When CsCl-type RuV is calculated with DFT-PBEsol, the DOS within ~0.2 eV of EF is 1.534 states/eV per atom, the mean magnitude of the group velocity on the Fermi surface is 3.141 10⁵ m/s, the polycrystalline shear modulus in the Voigt-Reuss-Hill approximation is 88.78 GPa, the Young's modulus (Voigt–Reuss–Hill average) is 240.9 GPa, the elastic constant C11 is 367.8 GPa and the elastic constant C12 is 237.2 GPa.
When orthorhombic GeSi (Imm2, no. 44) (on the lattice of SiSn) is calculated with MACE-MPA-0 (machine-learned potential), the polycrystalline shear modulus in the Voigt-Reuss-Hill approximation is 24.29 GPa, the Young's modulus (Voigt–Reuss–Hill average) is 55.91 GPa, the Poisson's ratio νH in the Hill approximation is 0.151, the speed of sound (longitudinal, polycrystalline) is 4.519 km/s, the S-wave velocity of the polycrystalline material is 2.898 km/s and the elastic-constant Debye temperature TD is 308.8 K.
We ran revPBE on monoclinic GeSi3TaTi (C2, no. 5) (remark: doubtful: it includes the strain energy of another functional's geometry) and found that its enthalpy of formation is -0.42 eV per atom.
We ran GW (G0W0 from PBE) on cubic lithium arsenide (Li3As) (Fm-3m, no. 225) and found that its computed lowest direct bandgap is 3.422 eV.